Computed values

crystal & space group & system & functional & surface energy [J/m2] \\
\hline
orthorhombic PdSi$_{2}$Ti & #26 & (010) surface, 4.8 Å thick layer & PET-OMAD-S (machine-learned potential) & 1.46 \\
PbSbS2Br & C2/m & (100) surface, 20.5 Å film & PBEsol & 0.27 \\